Computed values

* CH3-terminated amorphous SiO2 (4.1 Si-CH3 nm⁻²), C atom (in a molecule with no bond to the surface; bonded to N and 2 C; C-N 1.38 Å, C-C 1.40 to 1.41 Å) of intact adsorbed benzotriazole, coverage = 0.69/nm2: PBEsol ΔSCF on r2SCAN+rVV10 geometries (remark: not checked against measurements; one small patch, and a learned potential made the glass) core-level C 1s binding-energy shift (relative to C bonded to N and 2 C in gaseous benzotriazole, 1.38, 1.40 and 1.41 Å from its heavy neighbours) -1.26 eV